At the PBEsol level, the cadmium lead zinc selenide Cd₂Pb₂ZnSe₅ (R3m) shows a CBM effective mass of 0.52 mₑ.
According to OFR2, fcc Ca (Fm-3m) has an electronic density of states near the Fermi level (within about 0.2 eV) of 1.208 states/eV per atom, a mean Fermi velocity ⟨v_F⟩ of 4.182 10⁵ m/s, a free-carrier plasma energy averaged over all directions of 4.519 eV and an orientationally averaged ρλ figure of merit of 12.49 10⁻¹⁶ Ω m².